DFT results

B5H11 in P21/c by r²SCAN+rVV10 => average QTAIM atomic volume of B 4.8 Å³, average QTAIM atomic volume of H 10.1 Å³
Fe4CoNi in C2/m by DFT (r2SCAN) => average QTAIM atomic volume of Fe 11.3 Å³, average QTAIM atomic volume of Co 11.9 Å³, average QTAIM atomic volume of Ni 12.3 Å³
BaAcSbTe in R3m by r²SCAN+rVV10 => average QTAIM atomic volume of Ba 29.9 Å³, average QTAIM atomic volume of Ac 28.7 Å³, average QTAIM atomic volume of Sb 53.1 Å³, average QTAIM atomic volume of Te 52.6 Å³
VCrAl in I4mm by DFT (r2SCAN) => average QTAIM atomic volume of V 13.0 Å³, average QTAIM atomic volume of Cr 15.5 Å³, average QTAIM atomic volume of Al 13.5 Å³
Sr2AgAu4Ge3 in P-4m2 by DFT (r2SCAN) => average QTAIM atomic volume of Sr 19.0 Å³, average QTAIM atomic volume of Ag 20.0 Å³, average QTAIM atomic volume of Au 25.5 Å³, average QTAIM atomic volume of Ge 19.4 Å³
Rh3In2Sb in Cmcm by DFT (r2SCAN) => average QTAIM atomic volume of Rh 19.6 Å³, average QTAIM atomic volume of In 18.4 Å³, average QTAIM atomic volume of Sb 19.1 Å³
SrRh6Si3As in P-6m2 by DFT (r2SCAN) => average QTAIM atomic volume of Sr 15.8 Å³, average QTAIM atomic volume of Rh 16.7 Å³, average QTAIM atomic volume of Si 12.2 Å³, average QTAIM atomic volume of As 12.7 Å³
Li3Ce2ZrSe6 in C2/m by DFT (r2SCAN) => average QTAIM atomic volume of Li 4.1 Å³, average QTAIM atomic volume of Ce 21.0 Å³, average QTAIM atomic volume of Zr 15.1 Å³, average QTAIM atomic volume of Se 36.2 Å³
K3Sc2MoO6 in C2/m by r²SCAN+U => average QTAIM atomic volume of K 16.7 Å³, average QTAIM atomic volume of Sc 8.5 Å³, average QTAIM atomic volume of Mo 13.2 Å³, average QTAIM atomic volume of O 13.9 Å³
YInS3 in P21/m by r²SCAN+rVV10 => average QTAIM atomic volume of Y 14.7 Å³, average QTAIM atomic volume of In 17.7 Å³, average QTAIM atomic volume of S 33.4 Å³
Fr2MnF6 in Fm-3m by r²SCAN+U => average QTAIM atomic volume of Fr 39.5 Å³, average QTAIM atomic volume of Mn 6.2 Å³, average QTAIM atomic volume of F 15.6 Å³
Ti6AuBi in Pm-3 by DFT (r2SCAN) => average QTAIM atomic volume of Ti 13.8 Å³, average QTAIM atomic volume of Au 28.6 Å³, average QTAIM atomic volume of Bi 28.9 Å³